First-principles data

[LDA] tetragonal SnSi4C5 [#119], (100) biaxial strain, ε = -1.5% (remark: doubtful): electron effective mass = 0.38 m_e
[PBEsol] orthorhombic CaBaNI [#25], under 2 GPa pressure: density of states within about 0.2 eV of the Fermi level = 0.101 states/eV per atom
[HSE06+D3(BJ)] rhombohedral InScN2 [#166], +4.5% [1-100] uniaxial strain: calculated smallest direct gap = 3.039 eV
[PBE] titania(B): hole mass (harmonic mean over directions) = 3.728 m_e [measured: TiO2 (anatase, I41/amd): hole mass = 0.8 m_e]